Q: What does r²SCAN on r²SCAN+rVV10 geometries give for a surface Zr atom (bonded to 6 O, and to N of the adsorbate; 0.8 Å below the adsorbate-free surface's top heavy atom) beside intact adsorbed SiMe3(NMe2) on pristine monoclinic ZrO2(-111) (surface concentration Γ = 0.75 nm⁻²)?
A: The ground-state partial charge on Zr from Bader analysis is 2.64 e and the final-state partial charge on Zr from Bader analysis, including the charge of the core hole is 2.67 e.